Simulation summary

[r²SCAN] TiAu (P4/mmm), neutral Au-on-Ti antisite, 32-atom cell, Au-rich: defect formation enthalpy ΔH_f = -0.20 eV
[r²SCAN+SOC] tetragonal PbCdZn6Se8 (P-42m, no. 111), neutral Se vacancy (4-fold site), 32-atom cell, from the pure elements (remark: doubtful: it includes the strain energy of another functional's geometry): defect formation enthalpy ΔH_f = 3.11 eV
[r²SCAN+D3(BJ)] monoclinic ordered Sn0.4Ge0.6 (Cm, no. 8), neutral Sn vacancy (site 4 of 4), 30-atom cell, Sn-rich: defect formation enthalpy ΔH_f = 2.82 eV
[r²SCAN+rVV10] triclinic Cd5Zn2STe6 (P1, no. 1), neutral Cd vacancy (site 4 of 5), 28-atom cell, from the pure elements (remark: doubtful: it includes the strain energy of another functional's geometry): defect formation enthalpy ΔH_f = 2.83 eV
[GGA-PBEsol] Mg5Au6Ga (C2/m), neutral Ga-on-Mg antisite (next to 8 Au), 24-atom cell, from the pure elements: defect formation enthalpy ΔH_f = 0.96 eV
[DFT-LDA] tetragonal YRh4Si2 (P42/mnm, no. 136), neutral Y vacancy, 28-atom cell, from the pure elements (remark: doubtful: it includes the strain energy of another functional's geometry): defect formation enthalpy ΔH_f = 5.13 eV
[HSE] hexagonal YAu2Al3 (P6/mmm, no. 191), neutral native Au interstitial, 54-atom cell, from the pure elements (remark: doubtful: it includes the strain energy of another functional's geometry): defect formation enthalpy ΔH_f = 0.01 eV
[GGA-PBEsol] orthorhombic NiBi2O6 (Pnnm, no. 58), neutral native Bi interstitial, 36-atom cell, from the pure elements: defect formation enthalpy ΔH_f = -2.11 eV
[r²SCAN+rVV10] tetragonal SrCuF4 (I4/mcm, no. 140), neutral F vacancy, 24-atom cell, from the pure elements: defect formation enthalpy ΔH_f = 4.47 eV
[GGA-PBEsol] MoIr5Al4 (P4/mmm), neutral Mo vacancy, 40-atom cell, from the pure elements: defect formation enthalpy ΔH_f = 3.35 eV
[PET-OMAD-S (machine-learned potential)] tetragonal Ba2GaBi5 (I4mm, no. 107), neutral N in an interstitial position, 32-atom cell, from the pure elements: defect formation enthalpy ΔH_f = 1.23 eV
[PET-MAD-S 1.6+D3(BJ) (machine-learned potential)] BiSb5Se2Te7 (P3m1), neutral Te-on-Sb antisite (site 4 of 5), 45-atom cell, from the pure elements: defect formation enthalpy ΔH_f = 0.97 eV
[MACE-MPA-0 (machine-learned potential)] rhombohedral MgY3Sc3Se8 (R-3m, no. 166), neutral native Sc interstitial, 30-atom cell, from the pure elements: defect formation enthalpy ΔH_f = -0.27 eV
[SevenNet-0 (machine-learned potential)] orthorhombic HfV6Ga6 (Immm, no. 71), neutral Hf antisite on the vanadium site (site 2 of 2), 26-atom cell, from the pure elements: defect formation enthalpy ΔH_f = 0.52 eV
[rMS-RPBEl] In5GaP5As (Pmm2), neutral In vacancy (site 3 of 5), 24-atom cell, from the pure elements (remark: doubtful: it includes the strain energy of another functional's geometry): defect formation enthalpy ΔH_f = 4.12 eV
[GGA-PBEsol] orthorhombic TaNb7N5 (Amm2, no. 38), neutral Nb vacancy (site 1 of 4), 26-atom cell, from the pure elements: defect formation enthalpy ΔH_f = 2.84 eV